| compound | space group | system | theory | remark | result | lab value |
|---|---|---|---|---|---|---|
| CaCo₂O₄ | Cmcm, No. 63 | under biaxial strain of -1.5% in the (001) plane | MACE-MPA-0 (machine-learned potential) | - | total energy per atom referenced to zero strain 2.419 meV/atom; average in-plane stress (tensile positive) -2.396 GPa | - |
| ordered GaP₀.₅Sb₀.₅ | P4̄m2, No. 115 | - | SCAN | - | V/N 24.2 A^3/atom | - |
| BaPbSr₂Hf₄O₁₂ | I4/mmm, No. 139 | pressure: 10 GPa | PBE | - | volume strain εV -5.404 % | - |
| W2NiCuAl4 | P4/mmm | +1.6% biaxial strain in the (001) plane | TPSS | - | electronic density of states near the Fermi level (within about 0.2 eV) 0.672 states/eV per atom | - |
| Ca₂Cu | Pnma, No. 62 | - | PBE+D3(BJ) | - | V/N 29.7 A^3/atom | - |
| Ag₃Cu₃Al₂ | R3̄m, No. 166 | - | PBEsol | - | E_f -0.07 eV/atom | - |
| Ag₂Cu₂Al | R3m, No. 160 | uniaxial strain ∥ [0001]: +3.6% | EAM (force field) | - | total energy per atom referenced to zero strain 6.365 meV/atom; axial stress under uniaxial loading (tensile positive) 3.706 GPa | - |
| C | R3̄m, No. 166 | (0001) plane strained biaxially by +1.6%, remaining dimensions unchanged | GFN1-xTB (tight binding) | without LO-TO splitting | highest Γ-point phonon frequency 1405 cm^-1 | unstrained C (diamond, Fd-3m): highest zone-centre phonon = 1332 cm⁻¹ (single crystal, Raman) |